- intermediate in the aqueous oxidation of the Si-Si bond of SiH3-SiH3 (a cluster model of silicon) by H2O2, 6 further explicit waters, etchant at 1 mol/L, multistep oxidation; at this point: adduct: B3LYP-D4/C-PCM Si–Si_LG distance (LG: leaving group) 2.363 Å, Si–O distance to the incoming group 2.025 Å, angle between the newly formed bond and the leaving-group bond 85 °
- intermediate in the aqueous oxidation of the Si-Si bond of Si(OH)-Si at a corner of a ten-atom cage cut from silicon and capped with H, as on a (111) face (a cluster model of silicon) by H2SO5, 3 further explicit waters, etchant at 1 mol/L, its parts already together, multistep oxidation; at this point: adduct: B3LYP-D4/C-PCM Si–Si_LG distance (LG: leaving group) 2.373 Å
- the third transition state in the aqueous cleavage of the Si-Si bond of SiH3-SiH3 (a cluster model of silicon) by OH⁻, no further explicit waters, etchant at 1 mol/L, associative path; at this point: H transfer: B3LYP-D4/C-PCM Si–Si_LG distance (LG: leaving group) 4.051 Å, magnitude of the imaginary frequency ν‡ 1169 1/cm
- third intermediate in the aqueous cleavage of the Si-Si bond of SiF2-Si on an edge of a ten-atom cage cut from silicon and capped with H, as on a (100) face (a cluster model of silicon) by water (helped by NH3), 3 further explicit waters, etchant at 1 mol/L, associative path; at this point: with the bond broken and a new group on the center: B3LYP-D4/C-PCM Si–Si_LG distance (LG: leaving group) 4.152 Å, Si–O distance to the incoming group 1.627 Å, angle between the newly formed bond and the leaving-group bond 43 °
- first transition state in the aqueous cleavage of the Si-Si bond of SiH(SiH3)(OH)-SiH3 (a cluster model of silicon) by water (helped by NH3), 3 further explicit waters, etchant at 1 mol/L, associative path; at this point: Si-O forms and H transfer: B3LYP-D4/C-PCM Si–Si_LG distance (LG: leaving group) 2.343 Å, magnitude of the imaginary frequency ν‡ 905 1/cm, Si···O distance for the bond being formed 2.356 Å, angle between the forming bond and the leaving-group bond 80 °
- intermediate in the aqueous oxidation of the Si-Si bond of SiH(SiH3)(OH)-SiH3 (a cluster model of silicon) by H2O2 with NH3, 3 further explicit waters, etchant at 1 mol/L, its parts already together, multistep oxidation; at this point: adduct: B3LYP-D4/C-PCM Si–Si_LG distance (LG: leaving group) 2.378 Å
- TS-1 of Si-Si bond breaking by HF in the silicon model cluster Si(OH)₃-SiH(SiH₃)₂ in aqueous solution, 3 further explicit waters, etchant at 1 mol/L, associative path; at this point: Si-F forms: B3LYP-D4/C-PCM Si–Si_LG distance (LG: leaving group) 2.333 Å, magnitude of the imaginary frequency ν‡ 150 1/cm, Si···F distance for the bond being formed 2.194 Å, angle between the forming bond and the leaving-group bond 79 °
- first transition state in the aqueous cleavage of the Si-Si bond of Si(OH)F-Si on an edge of a ten-atom cage cut from silicon and capped with H, as on a (100) face (a cluster model of silicon) by NH2O⁻, 3 further explicit waters, etchant at 1 mol/L, associative path; at this point: Si-O forms and H transfer: B3LYP-D4/C-PCM Si–Si_LG distance (LG: leaving group) 2.367 Å, magnitude of the imaginary frequency ν‡ 990 1/cm, Si···O distance for the bond being formed 2.014 Å, angle between the forming bond and the leaving-group bond 85 °
- third transition state in the aqueous cleavage of the Si-Si bond of Si(SiH3)F2-SiH3 (a cluster model of silicon) by F⁻, 2 further explicit waters, etchant at 1 mol/L, associative path; at this point: 2 H transfers: B3LYP-D4/C-PCM Si–Si_LG distance (LG: leaving group) 4.444 Å, magnitude of the imaginary frequency ν‡ 793 1/cm